DFT results

With PBEsol, we obtain for BaSrMg₂Co₂Ga₄ in P4/mmm (2 + 2 superlattice) a formation energy per atom of -0.3 eV atom⁻¹.
Calculations on ZnSbP in R3m with PET-OMat-S (machine-learned potential) yield a formation energy per atom of 0.2 eV atom⁻¹.
Calculations on TaNbAl₆ intermetallic in P4/mmm (1 + 1 superlattice) with HSE06 yield a V/N of 16 Å^3/atom.
Calculations on CuSF in C2/m with r2SCAN+D3(BJ) (remark: doubtful) yield a unit-cell parameter a of 4.693 Å.
With MACE-MPA-0 (machine-learned potential), we obtain for HfPdNiGa intermetallic in F4̄3m a formation energy per atom of -0.6 eV atom⁻¹.
With PBEsol, we obtain for Mo₂NiPt intermetallic in Pmm2 (1 + 1 superlattice) a V/N of 14 Å^3/atom.
With PBEsol, we obtain for Ba₂Sr₃Pd intermetallic in Immm a DOS near EF (about ±0.4 eV) of 1.042 states/eV per atom.
With WC, we obtain for L12 Pt₃Ag in Pm3̄m a DOS near EF (about ±0.4 eV) of 0.906 states/eV per atom.